## the reaction RhCl(CO)2* + AlI2* → Rh(CO)2* + AlClI2* on Al/Rh-terminated RhAl(110)
rev-vdW-DF2 results
remark: this method puts whole depositions too far uphill; a pose with a barely broken bond is lower
energy change of the surface reaction, each species adsorbed on its own: -0.78 eV

## beta-Ga2O3 in C2/m, Ag on Ga's site, on the Ga site with 6 O neighbours at a mean 2.00 Å, net spin 2 μB at charge 0 and 1 μB at charge -1
HISS results
remark: such values missed their lab check
luminescence band width at 0 K for capture of an electron by the defect with charge 0: 0.56 eV

## amorphous InGaZnO4 of low density (4.75 g/cm³), In atom (bonded to 4 O; to 5 O without the defect; 2.32 Å from the defect) at an O vacancy (charge +2; the missing O was bonded to 1 In, 1 Ga and 1 Zn; nearest metals In at 2.3 Å, Zn at 2.4 Å, Ga at 2.7 Å, Zn at 2.9 Å and Zn at 3.5 Å)
LAK on r2SCAN geometries results
remark: such values missed their lab check, which had only other elements; a learned potential made the glass; includes a lasting rearrangement of the glass
¹¹⁵In NQCC (C_Q): 596 MHz

## the gas-phase silylation Al(CH3)3 + SiH4 → Al(SiH3)(CH3)2 + CH4
ωB97X-D3(BJ) results
entropy of the singlet transition state relative to the separated reactants at 298 K and 1 bar: -134.5 J/(mol K)
zero-point energy correction to the activation enthalpy from separated reactants (singlet pathway): 3.6 kJ mol⁻¹

## 4H-SiC in P63mc, hexagonal, In on the C site, lattice site of multiplicity 2 and Wyckoff letter b, bonded to 4 Si, bond lengths averaging 1.88 Å
r2SCAN with HSE06 band edges results
remark: such peaks were too low in GaN; this method missed its lab check on levels
photoluminescence peak energy for radiative recombination of a valence-band hole with the defect in charge state -1: 1.91 eV

## Ir(111) with one fcc-bound O atom per four top-layer Ir atoms (2×2 periodicity), C atom (bonded to H and 2 C; C-C 1.36 to 1.47 Å; one of 2 alike) of intact adsorbed MgCp2, at a coverage of 0.98/nm²
r2SCAN ΔSCF on r2SCAN+rVV10 geometries results
remark: not checked against measurements; partly dissociated, with a bond stretched by over 18%
core-level C 1s binding-energy shift (relative to C bonded to H, 2 C and Mg in gaseous MgCp2, after adding the adsorbate-free surface's work function): -0.83 eV
initial-state part of the C 1s shift (relative to C bonded to H, 2 C and Mg in gaseous MgCp2, after adding the adsorbate-free surface's work function): 1.57 eV
final-state (screening) part of the C 1s shift (relative to C bonded to H, 2 C and Mg in gaseous MgCp2, after adding the adsorbate-free surface's work function): -2.40 eV

## t-HfO2 (112) slab in vacuum (P42/nmc, 8 cation layers), planes indexed in a 3.6 × 3.6 × 5.2 Å lattice, strained by -3% along both in-plane axes, bare surfaces
r2SCAN on r2SCAN+rVV10 geometries results
remark: not checked against measurements; it may have no barrier to the lower form; only metastable
specific surface energy (mean of both faces, relative to the equally strained crystal): 1.7 J/m²
energy relative to the unstrained bulk monoclinic (P21/c) phase: 667.7 meV per cation
absolute vacuum-level difference between the two surfaces: 0.00 eV

## Si(001)-(2×1):H surface with SB steps of the rebonded type, bare only at the reaction site, reaction Ga(CH3)3(g) → Ga(CH3)2* + CH3* (dissociative adsorption) at two neighbouring rebonded atoms at a step's foot (bare Si and bare Si), in-plane supercell area 4.73 nm²
r2SCAN+rVV10 results
Ga–Si distance for the bond formed in the reaction, in the product: 2.40 Å
C–Si distance for the bond formed in the reaction, in the product: 1.89 Å

## solid V(C5H5)2, molecular crystal, space group P21/c, 2 formula units per primitive cell
rev-vdW-DF2 results
⟨V–C⟩: 2.262 Å
minimum intermolecular C–H distance: 2.73 Å
closest intermolecular C···C contact: 3.54 Å
closest intermolecular H···H contact: 2.44 Å
minimum intermolecular V–C distance: 4.33 Å

## ordered Hf0.5Zr0.5O2 in Pc, monoclinic, La on the Zr site, polar orthorhombic phase, Hf and Zr in alternate (001) planes, charge +2, spin 3/2, about C1 symmetry, nucleus: O with 1 O at 2.09 Å, 2 Zr at 2.20 to 2.27 Å and 2 Hf at 2.21 to 2.32 Å, 6.37 Å from the atom with the most spin
PBEsol on HSE06 geometries results
remark: a lower, rearranged state exists; the ground state is unsure; the defect's images may have set the spin's place
isotropic ¹⁷O hyperfine constant A_iso: -15.4 MHz
A_dip(¹⁷O) (A∥ = A_iso + 2A_dip): -18.5 MHz
¹⁷O C_Q: -5.21 MHz
Voronoi atomic spin population ρ: 0.352 electrons

## SiOCH model surface of methylated a-SiO2 (2.8 Si-CH3/nm², 1.4 OH/nm²), reaction Ru(dmbd)(CO)3 → Ru(dmbd)(CO)2* + CO (Ru(dmbd)(CO)3 = tricarbonyl(2,3-dimethylbutadiene)ruthenium) at a full inhibitor layer of (dimethylamino)trimethylsilane (bound by SiMe3(NMe2) + H* → SiC3H9* + C2H7N; 0.7 per nm²), surface cell area 1.45 nm², p = 10 Pa
transition-state theory on r2SCAN+rVV10 results
remark: not checked against measurements; a product has no bond to the surface, and might desorb; from a constrained structure, not a true saddle; one patch of a glass that a learned potential made; the slab may have a lower form; with estimated vibrations
log10 of the site-normalised net rate (s⁻¹) at 150 °C, parallel reactions not considered: -17.5
log10 of the site-normalised net rate (s⁻¹) at 250 °C, parallel reactions not considered: -14.5
log10 of the site-normalised net rate (s⁻¹) at 350 °C, parallel reactions not considered: -12.4

## Ta(NH2)Br5* → Ta(HBr)(NH)Br4* on the N-terminated ε-TaN(10-11) surface
harmonic transition-state theory on RPBE//rev-vdW-DF2 results
remark: the barrier may be far too high, as the path may not begin at the reactant's lowest pose
decadic logarithm of the forward rate coefficient in s⁻¹ at 200 °C: -4.0
decadic logarithm of the forward rate coefficient in s⁻¹ at 300 °C: -1.0
decadic logarithm of the forward rate coefficient in s⁻¹ at 400 °C: 1.1
common logarithm of the rate constant of the back reaction in s⁻¹ at 300 °C: 10.9